{"formula": "Pd8Ga2Al", "sg": "Immm", "xc": "r2SCAN", "EFG tensor eigenvalue Vzz for Ga [×10²¹ V/m²]": 1.34, "asymmetry parameter of the electric field gradient at Ga": 0.16, "Ga quadrupolar coupling magnitude [MHz]": 5.55, "frequency of the uppermost Ga NQR line [MHz]": 2.79, "EFG tensor eigenvalue Vzz for Al [×10²¹ V/m²]": 0.76, "asymmetry parameter of the electric field gradient at Al": 0.34}